Computed values

When Al$_3$GaSb$_2$As$_2$ (Pm) is calculated with WC (remark: doubtful: it includes the strain energy of another functional's geometry), the E$_{mix}$ (ref. GaAl$_3$Sb$_4$ and GaAl$_3$As$_4$, both Pm) is 20.12 meV/atom.